Formula & System & Method & Remark & Result \\
\hline
OH-terminated amorphous HfO$_2$ (6.7 OH nm⁻²) & reaction O-H* + Ru(EtCp)2 → O-Ru(EtCp)* + EtCpH (Ru(EtCp)2 = bis(ethylcyclopentadienyl)ruthenium) at a full inhibitor layer of acetylacetone (enol) (bound by Hacac + OH* → C5H7O2* + H2O; 3.3 per nm²), 10 Pa gas pressure, 1.19 nm² cell & transition-state theory on ωB97M-V//r2SCAN+rVV10 & not checked against measurements; a surface atom is drawn up, over an unknown barrier; one patch of a glass that a learned potential made; with estimated vibrations & Arrhenius activation energy for desorption of the gaseous product at 250 °C 0.67 eV; log10 k in s⁻¹ for the product desorption step at 250 °C 12.3 \\
a-Si$_3$N$_4$ with 4.3 NH$_2$/nm² and 4.3 NH/nm² & reaction [C2H3O2]* + Hf(MeCp)2Me2 → Me* + [C2H3O2]Hf(MeCp)2Me (Hf(MeCp)2Me2 = dimethylbis(methylcyclopentadienyl)hafnium) at a full inhibitor layer of acetic acid (bound by AcOH + NH2* → C2H3O2* + NH3; 4.3 per nm²), 10 Pa gas pressure, 1.16 nm² cell & transition-state theory on optB88-vdW//r2SCAN+rVV10 & not checked against measurements; its edge-sharing tetrahedra may be unusually reactive; one patch of a glass that a learned potential made; the slab has a lower form; with estimated vibrations & Arrhenius activation energy for desorption of the gaseous product at 250 °C 1.11 eV; log10 k in s⁻¹ for the product desorption step at 250 °C 9.2 \\
OH-terminated amorphous Al$_2$O$_3$ (7.2 OH nm⁻²) & reaction O-H* + SiMe3(OMe) → O-SiMe3* + MeOH (SiMe3(OMe) = methoxytrimethylsilane), 10 Pa gas pressure, 1.11 nm² cell & transition-state theory on HSE06-D3(BJ)//r2SCAN+rVV10 & not checked against measurements; one patch of a glass that a learned potential made; the slab has a lower form & Arrhenius activation energy for desorption of the gaseous product at 250 °C 0.52 eV; log10 k in s⁻¹ for the product desorption step at 250 °C 13.0 \\
TiN(111), with a full layer of NH in the places of the next N & reaction N-H* + HfCl4 → N-HfCl3* + HCl, 0.93 nm² cell, gas at 10 Pa & transition-state theory on r2SCAN+rVV10 & not checked against measurements & Arrhenius activation energy for desorption of the gaseous product at 250 °C 0.36 eV; lg(A/s⁻¹), desorption of the gaseous product, T = 250 °C 14.3; log10 k in s⁻¹ for the product desorption step at 250 °C 10.9 \\
methylated amorphous SiO$_2$ with 2.8 Si-CH$_3$/nm² and 1.4 OH/nm² (model of SiOCH) & reaction OH* + HexSH → C6H13S* + H2O (HexSH = hexanethiol), 10 Pa gas pressure, 1.45 nm² cell & transition-state theory on rev-vdW-DF2//r2SCAN+rVV10 & not checked against measurements; one patch of a glass that a learned potential made; the slab may have a lower form & Arrhenius activation energy for desorption of the gaseous product at 250 °C 0.22 eV; log10 k in s⁻¹ for the product desorption step at 250 °C 12.3 \\
OH-terminated amorphous Ta$_2$O$_5$ (4.7 OH nm⁻²) & reaction Ru(dmbd)(CO)3 → Ru(dmbd)(CO)2* + CO (Ru(dmbd)(CO)3 = tricarbonyl(2,3-dimethylbutadiene)ruthenium), 10 Pa gas pressure, 1.27 nm² cell & transition-state theory on HSE06-D3(BJ)//r2SCAN+rVV10 & not checked against measurements; one patch of a glass that a learned potential made; other bonds change too; the slab has a lower form & Arrhenius activation energy for desorption of the gaseous product at 250 °C 0.20 eV; log10 k in s⁻¹ for the product desorption step at 250 °C 12.2 \\
OH-terminated amorphous TiO$_2$ (4.1 OH nm⁻²) & reaction O-H* + MoO2Cl2 → O-MoO2Cl* + HCl at a full inhibitor layer of 3-hexyne (bound by hexyne + H* → C6H11*; 2.7 per nm²), less one molecule per cell,, 10 Pa gas pressure, 1.46 nm² cell & transition-state theory on r2SCAN+rVV10 & not checked against measurements; one patch of a glass that a learned potential made; the separated products may be too high; with estimated vibrations & Arrhenius activation energy for desorption of the gaseous product at 400 °C 0.40 eV; lg(A/s⁻¹), desorption of the gaseous product, T = 400 °C 15.0; log10 k in s⁻¹ for the product desorption step at 400 °C 12.0 \\
bare copper(111) & reaction C2H5S* + H2 → EtSH + H* at a full inhibitor layer of ethanethiol (bound by EtSH → C2H5S* + ½ H2; 6.1 per nm²), 10 Pa gas pressure, 1.48 nm² cell & transition-state theory on r2SCAN+rVV10 & this method missed its lab check on layers' densities and losses & Arrhenius activation energy for desorption of the gaseous product at 250 °C 0.60 eV; lg(A/s⁻¹), desorption of the gaseous product, T = 250 °C 16.7; log10 k in s⁻¹ for the product desorption step at 250 °C 10.9 \\